Calculations on monoclinic β-Ga2O3 (C2/m) with 4.17% of the Ga atoms replaced by Si (1.6×10²¹ cm⁻³) (periodic supercell, dopant charge state q = 0, site next to 4 O, undoped r2SCAN cell parameters, site point group m, SOC not included) with r²SCAN (remark: not checked against measurements) yield an energy shift of the top of the valence band on doping, with the cores of the host atoms lined up of -0.045 eV, a spectral weight retained by the valence band edge of 94 %, a Si character of the VBM of 0.1 %, a CBM shift upon doping, with host-core alignment of -0.063 eV, a retained spectral weight at the conduction band minimum (CBM) of 99 % and a Si character of the CBM of 1.1 %. With HSE06 on r2SCAN geometries, we obtain for InP (F-43m) with Ge on 6.25% of the In sites (1.2×10²¹ cm⁻³) (periodic array of neutral dopants, at the undoped r2SCAN+rVV10 lattice, no spin-orbit coupling) (remark: not checked against measurements; its carriers are neither clearly free nor bound) an energy shift of the top of the valence band on doping, with the cores of the host atoms lined up of -0.058 eV, a spectral weight retained by the valence band edge of 98 %, a Ge character of the VBM of 0.7 % and a minority-minus-majority spin splitting of the valence band maximum (VBM) of 0.020 eV. Calculations on hexagonal GaN (P63mc) in which Sn substitutes for 1.39% of the Ga (dopant concentration 6.1×10²⁰ cm⁻³) (periodic dopants in the neutral charge state, lattice vectors of the r2SCAN-relaxed undoped host, spin-orbit effects omitted) with r²SCAN (remark: not checked against measurements) yield an energy shift of the top of the valence band on doping, with the cores of the host atoms lined up of -0.027 eV, a spectral weight retained by the valence band edge of 99 %, a Sn character of the VBM of 0.1 %, a CBM shift upon doping, with host-core alignment of -0.098 eV, a retained spectral weight at the conduction band minimum (CBM) of 98 % and a Sn character of the CBM of 2.1 %. Calculations on SnO2 (P42/mnm) with a substitutional cerium concentration of 1.1×10²¹ cm⁻³ (4.17% of the tin positions) (periodic dopants in the neutral charge state, lattice vectors of the r2SCAN-relaxed undoped host, spin-orbit effects omitted) with r²SCAN (remark: not checked against measurements) yield an energy shift of the top of the valence band on doping, with the cores of the host atoms lined up of -0.010 eV, a spectral weight retained by the valence band edge of 98 %, a Ce character of the VBM of 0.0 %, a CBM shift upon doping, with host-core alignment of 0.252 eV, a retained spectral weight at the conduction band minimum (CBM) of 89 % and a Ce character of the CBM of 0.4 %. With TASK on r2SCAN geometries, we obtain for c-Si (Fd-3m) at a substitutional Bi doping level of 7.7×10²⁰ cm⁻³ (atomic fraction 1.56%) (periodic dopants in the neutral charge state, lattice vectors of the r2SCAN-relaxed undoped host, spin-orbit effects omitted) (remark: not checked against measurements) an energy shift of the top of the valence band on doping, with the cores of the host atoms lined up of -0.025 eV, a spectral weight retained by the valence band edge of 99 %, a Bi character of the VBM of 3.4 %, a CBM shift upon doping, with host-core alignment of -0.114 eV, a retained spectral weight at the conduction band minimum (CBM) of 82 % and a Bi character of the CBM of 6.7 %. With HSE06 on r2SCAN geometries, we obtain for InAs (F-43m) with C on 3.12% of the In sites (5.6×10²⁰ cm⁻³) (periodic array of neutral dopants, at the undoped r2SCAN+rVV10 lattice, no spin-orbit coupling) (remark: not checked against measurements; its carriers are neither clearly free nor bound) an energy shift of the top of the valence band on doping, with the cores of the host atoms lined up of -0.028 eV, a spectral weight retained by the valence band edge of 94 % and a C character of the VBM of 0.4 %. Calculations on Si3Ge (P-4m2) with a substitutional Bi concentration of 2.5×10²⁰/cm³ (2.08% of Ge lattice sites) (neutral dopants arranged periodically in an ordered alloy, fixed undoped r2SCAN cell, without spin-orbit interaction) with LAK on r2SCAN geometries (remark: not checked against measurements) yield an energy shift of the top of the valence band on doping, with the cores of the host atoms lined up of -0.008 eV, a spectral weight retained by the valence band edge of 100 %, a Bi character of the VBM of 0.8 %, a CBM shift upon doping, with host-core alignment of -0.104 eV, a retained spectral weight at the conduction band minimum (CBM) of 89 % and a Bi character of the CBM of 6.1 %. With HSE06 on r2SCAN+rVV10 geometries, we obtain for 2H-WSe2 (space group P63/mmc) with Nb replacing 4.17% of the W atoms (6.7×10²⁰ cm⁻³) (bulk layered structure, periodically repeated neutral impurities, r2SCAN+rVV10 lattice of the pure host, spin-orbit coupling not included) (remark: not checked against measurements) an energy shift of the top of the valence band on doping, with the cores of the host atoms lined up of 0.107 eV, a spectral weight retained by the valence band edge of 97 %, a Nb character of the VBM of 4.0 %, a CBM shift upon doping, with host-core alignment of 0.035 eV, a retained spectral weight at the conduction band minimum (CBM) of 99 % and a Nb character of the CBM of 0.8 %. With LAK on r2SCAN geometries, we obtain for monoclinic β-Ga2O3 (C2/m) with 4.17% of the Ga atoms replaced by Nb (1.6×10²¹ cm⁻³) (periodic supercell, dopant charge state q = 0, site next to 6 O, undoped r2SCAN cell parameters, site point group m, SOC not included) (remark: not checked against measurements; dopant states pin the Fermi level, so the carrier count is an estimate) an energy shift of the top of the valence band on doping, with the cores of the host atoms lined up of -0.046 eV, a spectral weight retained by the valence band edge of 98 %, a Nb character of the VBM of 0.1 %, a minority-minus-majority spin splitting of the valence band maximum (VBM) of 0.007 eV, a CBM shift upon doping, with host-core alignment of 0.142 eV and a retained spectral weight at the conduction band minimum (CBM) of 66 %. With TASK on r2SCAN geometries, we obtain for zinc-blende SiC (3C, F-43m) containing 4.5×10²⁰ Bi atoms/cm³ in place of 0.926% of the Si atoms (periodic dopants in the neutral charge state, lattice vectors of the r2SCAN-relaxed undoped host, spin-orbit effects omitted) (remark: not checked against measurements) an energy shift of the top of the valence band on doping, with the cores of the host atoms lined up of -0.019 eV, a spectral weight retained by the valence band edge of 99 %, a Bi character of the VBM of 0.3 %, a CBM shift upon doping, with host-core alignment of -0.023 eV, a retained spectral weight at the conduction band minimum (CBM) of 99 % and a Bi character of the CBM of 1.9 %. With r²SCAN, we obtain for SiGe (F-43m) at a substitutional Sb doping level of 2.2×10²⁰ cm⁻³ (Ge-site dopant fraction x = 0.926%) (neutral dopants arranged periodically in an ordered alloy, fixed undoped r2SCAN cell, without spin-orbit interaction) (remark: not checked against measurements) an energy shift of the top of the valence band on doping, with the cores of the host atoms lined up of -0.013 eV, a spectral weight retained by the valence band edge of 100 %, a Sb character of the VBM of 0.6 %, a CBM shift upon doping, with host-core alignment of -0.022 eV, a retained spectral weight at the conduction band minimum (CBM) of 99 % and a Sb character of the CBM of 1.6 %. With r²SCAN, we obtain for zinc-blende SiC (3C, F-43m) containing 4.5×10²⁰ P atoms/cm³ in place of 0.926% of the C atoms (periodic dopants in the neutral charge state, lattice vectors of the r2SCAN-relaxed undoped host, spin-orbit effects omitted) (remark: not checked against measurements) an energy shift of the top of the valence band on doping, with the cores of the host atoms lined up of -0.007 eV, a spectral weight retained by the valence band edge of 99 %, a P character of the VBM of 1.0 %, a CBM shift upon doping, with host-core alignment of -0.040 eV, a retained spectral weight at the conduction band minimum (CBM) of 99 % and a P character of the CBM of 1.1 %.